formula; space group; system; functional; surface energy [J/m^2]
MgSrGe; Pnma; (001) slab, 8.5 Å thin film; DFT (PBEsol); 0.8